Formula & System & Functional & Remark & Shortest Rh-Rh distance within the cluster [Å] & Shortest distance to a surface O atom [Å] & Net Bader charge on the cluster [e] & Net Hirshfeld spin moment on the cluster [μB] & Adhesion energy against the free cluster frozen in this shape (positive if bound) [eV] \\
\hline
a 3-atom Rh cluster on bare monoclinic WO3(001) & lowest flat-lying form & r²SCAN+rVV10 & the flat form isn't level & 2.39 & 2.01 & 1.26 & 2.0 & 5.23 \\